According to r2SCAN, MnSb2O4 (P42/mbc) has a formation energy of -1.58 eV per atom.

At the r2SCAN level, K$_3$LiIrO$_4$ (#15) shows a shear modulus of 18 GPa and a Young's modulus of 47 GPa.

According to HSE06, Sr$_3$CaO$_4$ (#65) has a theoretical least direct gap of 4.84 eV and a theoretical band gap with spin-orbit coupling of 4.78 eV.

According to HSE06, on the structure from r²SCAN, Ba2LuCuO4 (P4/mmm) has an electronic permittivity in HSE06 of 3.88.

At the HSE06 level, Rb2AgTbCl6 (Fm-3m) (remark: 4f levels left out) shows a theoretical band gap of 5.07 eV.

According to DD-r²SCANH with spin-orbit coupling, ThTa$_2$O$_7$ (#12) has a theoretical band gap of 4.91 eV.

According to r²SCAN+rVV10, HgSn$_2$As$_2$ (#166) has a volume of 25.4 Å³ per atom.

According to HSE06, TmCuMo$_2$O$_8$ (#15) (remark: 4f levels left out) has a theoretical band gap of 1.35 eV.